PBEsol+U+V (U and V by linear response) run on monoclinic Zn5Ni24FeO30 in C2/m, No. 12, element: Fe finished: maximum local magnetic moment (PBEsol+U+V) = 3.41 μB
PBEsol+U+V (U and V by linear response) run on rhombohedral NiMnO2 in R-3m, No. 166, element: Mn finished: maximum local magnetic moment (PBEsol+U+V) = 4.22 μB